Simulation summary

formula; system; method; remark; result
the reaction CH3CCH* → CH2CCH* + H* on Rh(100); -; RPBE//rev-vdW-DF2; not checked against measurements; reaction energy for separately adsorbed reactants and products 0.20 eV
surface dissociation step CH₃NC(CH₃)NCH* + * → CH₂NC(CH₃)NCH* + H* on Al/Ru-terminated RuAl(110); -; rev-vdW-DF2; not checked against measurements; reaction energy for separately adsorbed reactants and products -0.03 eV
reaction Ni(Cp)* + H* → Ni* + CpH* on Al-terminated Ni2Al3(10-11); -; RPBE//rev-vdW-DF2; this method puts whole depositions too far uphill; reaction energy for separately adsorbed reactants and products 0.97 eV
the reaction Hf(cyclo[CCHCHCHCH])CpCl* → HfCpCl* + cyclo[CCHCHCHCH]* on Hf/N-terminated HfN(100); -; rev-vdW-DF2; this method puts whole depositions too far uphill; reaction energy for separately adsorbed reactants and products 0.80 eV
reaction HCO* → CH* + O* on Ni-terminated δ-Ni₂Si(100) (axes b < a < c) precovered with 15.3 Si per nm²; periodic surface cell of 1.05 square nanometres; rev-vdW-DF2; not checked against measurements; reaction energy for separately adsorbed reactants and products -1.85 eV
reaction Ti(CH3NCH2)* → Ti* + CH3NCH2* on Si/Ti-terminated C54-TiSi2(131) (axes a < b < c); -; rev-vdW-DF2; this method puts whole depositions too far uphill; reaction energy for separately adsorbed reactants and products 0.35 eV
GaAs(110):OH,H (one OH per top Ga, one H per top As); etch step *Ga + *AsH + HCl(g) + H2O(g) → *Ga-Cl + *AsH-H + H2O(g) (HCl splitting its H-Cl bond over Ga and AsH, with H2O as the proton's relay), in-plane supercell area: 1.35 nm2; HSE06-D3(BJ)//r²SCAN+rVV10; "not checked against measurements; other bonds change too; the surface is metastable, as it has a lower form"; reaction energy ΔE = E(separated products) − E(separated reactants), best site found -0.11 eV
bond scission step c-[C(CH₃)(SiH)CHCHCHCH]* → c-[C(CH₃)(Si)CHCHCHCH]* + H* on the Sc/Si termination of ScSi(010) (lattice constants c < a < b); -; r²SCAN+rVV10//rev-vdW-DF2; not checked against measurements; reaction energy for separately adsorbed reactants and products -0.18 eV